First-principles data

diamond cubic Si, Ge at an interstitial site (Geᵢ), charge +1, spin 1/2, about C3v symmetry, nucleus: Si with 4 Si at 2.35 to 2.38 Å, 5.09 Å from the atom with the most spin by PBEsol on HSE06 geometries (remark: this charge is never the stable one; probably depends on the cell's size; rough, as it's sensitive to the k-mesh; the isotropic part lacks core polarization) => isotropic hyperfine constant a(²⁹Si) -10.9 MHz, b(²⁹Si) (A∥ = a + 2b) -2.33 MHz